Calculations on the 12 O atoms (those within 4 Å of the defect) at an O vacancy (charge 0; the missing O was bonded to 1 In, 1 Ga and 2 Zn; nearest metals In at 1.9 Å, Zn at 2.0 Å, Zn at 2.2 Å, Ga at 2.3 Å and Zn at 3.6 Å) in low-density a-InGaZnO₄ (ρ = 5.53 g/cm³) with DFT-r2SCAN (remark: not checked against measurements; a learned potential made the glass) yield an initial-state ⟨EB(defect) − EB(no defect)⟩ for the O 1s level of the same atoms of 0.09 eV.